According to r2SCAN meta-GGA, a (110)-oriented surface of cubic AuCu (Pm$\bar{3}$m, #221) (6.5 Å film) has a mean distance to the nearest neighbour of 2.644 Å, a distance between the film's outermost nuclei of 4.325 Å and a shortest distance between two atoms of 2.636 Å.

According to DFT (PBEsol), a (010)-oriented surface of orthorhombic SnSi$_3$CGe$_3$ (Amm2, #38) (12.3 Å film) has a mean distance to the nearest neighbour of 2.227 Å, a distance between the film's outermost nuclei of 12.85 Å and a shortest distance between two atoms of 1.902 Å.

At the r2SCAN meta-GGA level, a (001)-oriented surface of orthorhombic Rh$_3$In (Pmmn, #59) (9.5 Å film) shows a mean distance to the nearest neighbour of 2.663 Å, a distance between the film's outermost nuclei of 8.134 Å and a shortest distance between two atoms of 2.554 Å.

At the r2SCAN meta-GGA level, a (11$\bar{2}$0)-oriented surface of rhombohedral Ta$_3$C$_2$ (R$\bar{3}$m, #166) (6.2 Å film) shows a mean distance to the nearest neighbour of 2.098 Å, a distance between the film's outermost nuclei of 4.682 Å and a shortest distance between two atoms of 2.034 Å.

At the DFT (PBEsol) level, a (100) film of Ta2WMo6 (about 12 Å thick (on the ordered crystal's own axes), with Ti for the outermost Mo) shows a mean distance to the nearest neighbour of 2.641 Å, a height between the outermost atoms of 11.15 Å and a distance from a replaced site to the nearest atom of the rest of the film of 2.607 Å.

At the r2SCAN meta-GGA level, the (100) surface of Mg2Pd2In3 (C2/m) (9.1 Å film) shows a mean distance to the nearest neighbour of 2.671 Å, a distance between the film's outermost nuclei of 7.588 Å and a shortest distance between two atoms of 2.630 Å.

According to DFT (PBEsol), a (100)-oriented surface of orthorhombic GdPd$_2$Si (Pnma, #62) (11.0 Å film) has a mean distance to the nearest neighbour of 2.560 Å, a distance between the film's outermost nuclei of 9.497 Å and a shortest distance between two atoms of 2.411 Å.

At the HSE06 hybrid DFT level, a (010)-oriented surface of orthorhombic Ga$_3$Al$_2$P$_4$Sb (Imm2, #44) (7.9 Å film) shows a mean distance to the nearest neighbour of 2.371 Å, a distance between the film's outermost nuclei of 6.964 Å and a shortest distance between two atoms of 2.329 Å.

According to r2SCAN meta-GGA, a (110)-oriented surface of tetragonal V$_5$Cr$_3$ (P4/mmm, #123) (8.2 Å film) has a mean distance to the nearest neighbour of 2.405 Å, a distance between the film's outermost nuclei of 6.022 Å and a shortest distance between two atoms of 2.382 Å.

At the DFT (PBEsol) level, a (110)-oriented surface of L10 CoNi (5.1 Å film) shows a mean distance to the nearest neighbour of 2.401 Å, a distance between the film's outermost nuclei of 3.390 Å and a shortest distance between two atoms of 2.391 Å.

At the r2SCAN meta-GGA level, the (110) surface of Fe3Ni8 (C2/m) (9.5 Å film) shows a mean distance to the nearest neighbour of 2.413 Å, a distance between the film's outermost nuclei of 8.977 Å and a shortest distance between two atoms of 2.358 Å.

According to HSE06 hybrid DFT, a (001)-oriented surface of monoclinic InGa$_2$AlO$_6$ (C2/c, #15) (10.4 Å film) has a mean distance to the nearest neighbour of 1.839 Å, a distance between the film's outermost nuclei of 9.697 Å and a shortest distance between two atoms of 1.730 Å.

At the HSE06 hybrid DFT level, the (010) surface of InAl2P2Sb (Imm2) (12.4 Å film) shows a mean distance to the nearest neighbour of 2.454 Å, a distance between the film's outermost nuclei of 11.22 Å and a shortest distance between two atoms of 2.345 Å.

At the DFT (PBEsol) level, a (11$\bar{2}$0)-oriented film of Y$_2$PtTe (about 12 Å thick (on the ordered crystal's own axes), with Ni for the outermost Pt) shows a mean distance to the nearest neighbour of 2.792 Å, a height between the outermost atoms of 10.74 Å and a distance from a replaced site to the nearest atom of the rest of the film of 2.617 Å.

At the DFT (PBEsol) level, a (100)-oriented film of TiPt$_3$ (about 8 Å thick, with Ir for the outermost Pt) shows a mean distance to the nearest neighbour of 2.587 Å, a height between the outermost atoms of 5.647 Å and a distance from a replaced site to the nearest atom of the rest of the film of 2.538 Å.

At the HSE06 hybrid DFT level, a (100)-oriented surface of tetragonal Li$_2$BaSiTe$_4$ (I$\bar{4}$2m, #121) (11.2 Å film) shows a mean distance to the nearest neighbour of 2.703 Å, a distance between the film's outermost nuclei of 10.73 Å and a shortest distance between two atoms of 2.491 Å.